Simulation summary

Formula  Space group  Case  Functional  Remark  Substitution energy E_sub [eV]
Nb2Mn3Pt  R-3m  Zn substituting for Pt, 1 in 4  DFT-HSE06  doubtful: it includes the strain energy of another functional's geometry  1.3
Zr3TiN  R-3m  substitutional C on the N site (CN), 1 in 7  DFT (LDA)  doubtful: it includes the strain energy of another functional's geometry  3.3
B2 TiRu  -  substitutional As on the Ti site (AsTi), 1 in 16  r2SCAN+SOC  -  0.9
Sn4GeSe10  P-3m1  V substituting for Sn (site 2 of 2), 1 in 12  rVV10  -  -0.8
La5As4S  Fmmm  substitutional Al on the As site (AlAs) (site 1 of 2), 1 in 12  GAM  -  3.9
Ag2CdSiS2Se2  C2  substitutional Zn on the Ag site (ZnAg), 1 in 8  DFT-HSE06  doubtful: it includes the strain energy of another functional's geometry  0.6
ZnTe  P6422  substitutional Ta on the Zn site (TaZn), 1 in 12  N12  doubtful  2.5
CdHgTe2  P3121  substitutional Li on the Hg site (LiHg), 1 in 9  DFT-PBEsol  -  -0.7
NbV2  Fd-3m  substitutional W on the Nb site (W_{Nb}), 1 in 8  MS-B86bl  doubtful: it includes the strain energy of another functional's geometry  -0.1
TiNiSnS3  -  substitutional As on the Sn site (AsSn) in a sheet, 1 in 6  DFT-HSE06  doubtful: it includes the strain energy of another functional's geometry  -0.2
reidite (ZrSiO4)  I41/a  substitutional Li on the Zr site (LiZr), 1 in 8  DFT-r2SCAN  -  12.5
AlGeP  P3m1  substitutional Sn on the Ge site (SnGe) (next to 1 Al and 3 Ge), 1 in 8  DFT-r2SCAN  -  0.6
Sc5Ge3  P63/mcm  substitutional Mo on the Sc site (MoSc) (8-fold site), 1 in 20  SOGGA11  -  1.6
cubic diamond (C)  -  substitutional Ga atom (GaC), 1 in 54  DFT-PBEsol  -  8.3
Ca3Pt3Cu  Cmcm  Zn substituting for Cu, 1 in 6  SevenNet-0 (machine-learned potential)  -  -0.7
As2Te3  P-1  substitutional S on the As site (SAs), 1 in 18  MACE-MPA-0+D3(BJ) (machine-learned potential)  doubtful  0.5
K3CrO8  I-42m  Ba substituting for K (12-fold site), 1 in 6  DFT-HSE06  -  -1.6
SiGe  R3  substitutional B on the Si site (BSi) (site 3 of 4), 1 in 24  DFT-r2SCAN  doubtful  0.8
In5AlP3Sb3  Cm  substitutional Sn on the Sb site (SnSb) (next to 4 In), 1 in 9  PET-OMat-S (machine-learned potential)  -  0.7
Ti3Ru  P4/mmm  substitutional Ta on the Ti site (TaTi) (14-fold site), 1 in 24  MS1  doubtful: it includes the strain energy of another functional's geometry  0.0
Cr2AlC MAX phase  -  substitutional Si on the Cr site (SiCr), 1 in 16  TM  doubtful: it includes the strain energy of another functional's geometry  1.6
stannite Cu2CdSnSe4  I-42m  Fe substituting for Sn, 1 in 4  DFT-PBEsol  -  1.0
PdIn  Pm-3m  substitutional Fe on the Pd site (FePd), 1 in 16  PET-OMat-S (machine-learned potential)  -  1.7
Cd3Hg3S4Te2  P3m1  substitutional I on the Te site (ITe) (site 1 of 2), 1 in 6  r2SCAN+D4  doubtful  -0.1